Computed values

Within rev-vdW-DF2, CdCuMg2O4 (Pmm2) is found to have a reflectance at 589 nm of 19.05 %, a refractive index at 589 nm of 2.464, an extinction coefficient at 589 nm of 0.419, a refractive index at 193 nm of 1.491 and an extinction coefficient at 193 nm of 0.950.